* Ac₂Se₃SnTe₄ (Ama2, No. 40): r2SCAN+rVV10 lowest optical vibration at Γ 12 cm⁻¹, highest vibration at Γ, without the longitudinal shift 179 cm⁻¹
* RbNaNb2O6 (R3): r2SCAN+rVV10 lowest optical vibration at Γ 65 cm⁻¹, highest vibration at Γ, with the longitudinal shift 916 cm⁻¹
* K2HfO3 (P63/mcm): r2SCAN+rVV10 lowest optical vibration at Γ 41 cm⁻¹, highest vibration at Γ, with the longitudinal shift 645 cm⁻¹
* C₂HgIKN₂ (Cmcm, No. 63): r2SCAN+rVV10 lowest optical vibration at Γ 33 cm⁻¹, highest vibration at Γ, with the longitudinal shift 2240 cm⁻¹
* CdCl₂ (R-3m, No. 166): r2SCAN+rVV10 lowest optical vibration at Γ 136 cm⁻¹, highest vibration at Γ, with the longitudinal shift 238 cm⁻¹
* AlInTe₂ (Pmn2₁, No. 31): r2SCAN+rVV10 lowest optical vibration at Γ 37 cm⁻¹, highest vibration at Γ, with the longitudinal shift 332 cm⁻¹
* CdF₄Rb₂ (I4/mmm, No. 139): r2SCAN+rVV10 lowest optical vibration at Γ 62 cm⁻¹, highest vibration at Γ, with the longitudinal shift 485 cm⁻¹
* Au₃Rb₃Sb₂ (R-3m, No. 166): r2SCAN+rVV10 lowest optical vibration at Γ 29 cm⁻¹, highest vibration at Γ, with the longitudinal shift 195 cm⁻¹
* LiScSe2 (P3m1): r2SCAN+rVV10 lowest optical vibration at Γ 111 cm⁻¹, highest vibration at Γ, with the longitudinal shift 444 cm⁻¹
* Na₃PS₄ (I-43m, No. 217): r2SCAN+rVV10 lowest optical vibration at Γ 81 cm⁻¹, highest vibration at Γ, with the longitudinal shift 557 cm⁻¹, mean frequency of the polar vibrations 94 cm⁻¹
* cubic Br₃CsSn (Pm-3m, No. 221): r2SCAN+rVV10 lowest optical vibration at Γ 28 cm⁻¹, highest vibration at Γ, with the longitudinal shift 162 cm⁻¹, mean frequency of the polar vibrations 48 cm⁻¹
* Li₂MgSi (P6₃mc, No. 186): DFT (LDA) lowest optical vibration at Γ 119 cm⁻¹, highest vibration at Γ, without the longitudinal shift 449 cm⁻¹, root-mean-square frequency of the vibrations 291 cm⁻¹
* zincblende ILi: r2SCAN+rVV10 lowest optical vibration at Γ 272 cm⁻¹, highest vibration at Γ, with the longitudinal shift 338 cm⁻¹, mean frequency of the polar vibrations 272 cm⁻¹
* Cl₅Rb (Cm, No. 8): r2SCAN+rVV10 lowest optical vibration at Γ 42 cm⁻¹, highest vibration at Γ, with the longitudinal shift 459 cm⁻¹
* NaLi2F3 (P-62m): r2SCAN+rVV10 lowest optical vibration at Γ 41 cm⁻¹, highest vibration at Γ, with the longitudinal shift 742 cm⁻¹
* Cl₄PdTl₂ (P4/mmm, No. 123): r2SCAN+rVV10 lowest optical vibration at Γ 39 cm⁻¹, highest vibration at Γ, with the longitudinal shift 326 cm⁻¹
* tetragonal BiClO (P4/nmm, No. 129): r2SCAN+rVV10 lowest optical vibration at Γ 70 cm⁻¹, highest vibration at Γ, with the longitudinal shift 542 cm⁻¹
* B₆NaO₁₂Sb (P-3, No. 147): r2SCAN+rVV10 lowest optical vibration at Γ 85 cm⁻¹, highest vibration at Γ, with the longitudinal shift 1524 cm⁻¹
* γ-AgI: r2SCAN+rVV10 lowest optical vibration at Γ 104 cm⁻¹, highest vibration at Γ, with the longitudinal shift 120 cm⁻¹, mean frequency of the polar vibrations 104 cm⁻¹
* B₂CLaRh₂ (I4/mmm, No. 139): DFT-r2SCAN lowest optical vibration at Γ 105 cm⁻¹, highest vibration at Γ, without the longitudinal shift 1204 cm⁻¹
* AgK₂Sb (Cmcm, No. 63): r2SCAN+rVV10 lowest optical vibration at Γ 57 cm⁻¹, highest vibration at Γ, with the longitudinal shift 202 cm⁻¹
* O₈SrTl₄V₂ (I4₁/a, No. 88): r2SCAN+rVV10 lowest optical vibration at Γ 31 cm⁻¹, highest vibration at Γ, with the longitudinal shift 854 cm⁻¹
* K₂Se₃ (Cmc2₁, No. 36): r2SCAN+rVV10 lowest optical vibration at Γ 52 cm⁻¹, highest vibration at Γ, with the longitudinal shift 253 cm⁻¹
* CuLuS₂ (P2₁/c, No. 14): r2SCAN+rVV10 lowest optical vibration at Γ 67 cm⁻¹, highest vibration at Γ, with the longitudinal shift 345 cm⁻¹
* AuPRb (P4₁2₁2, No. 92): r2SCAN+rVV10 lowest optical vibration at Γ 19 cm⁻¹, highest vibration at Γ, with the longitudinal shift 376 cm⁻¹
* Sb2TeSe2 (P-3m1): r2SCAN+rVV10 lowest optical vibration at Γ 55 cm⁻¹, highest vibration at Γ, with the longitudinal shift 197 cm⁻¹, mean frequency of the polar vibrations 56 cm⁻¹
* S₂ScTl (P6₃/mmc, No. 194): r2SCAN+rVV10 lowest optical vibration at Γ 35 cm⁻¹, highest vibration at Γ, without the longitudinal shift 373 cm⁻¹
* AgC₄N₃ (P2₁/m, No. 11): r2SCAN+D4 lowest optical vibration at Γ 18 cm⁻¹, highest vibration at Γ, with the longitudinal shift 2286 cm⁻¹
* CsKS₂Te (Cmc2₁, No. 36): r2SCAN+rVV10 lowest optical vibration at Γ 42 cm⁻¹, highest vibration at Γ, with the longitudinal shift 347 cm⁻¹, mean frequency of the polar vibrations 70 cm⁻¹
* cubic double perovskite Ba₂O₆TaY: r2SCAN+rVV10 lowest optical vibration at Γ -78 cm⁻¹, highest vibration at Γ, with the longitudinal shift 835 cm⁻¹
* PdTeIBr (P-1): r2SCAN+rVV10 lowest optical vibration at Γ 50 cm⁻¹, highest vibration at Γ, with the longitudinal shift 211 cm⁻¹, mean frequency of the polar vibrations 59 cm⁻¹
* F₆Pb₂Sn (Cmcm, No. 63): r2SCAN+rVV10 lowest optical vibration at Γ 49 cm⁻¹, highest vibration at Γ, with the longitudinal shift 431 cm⁻¹, least principal static permittivity 13.04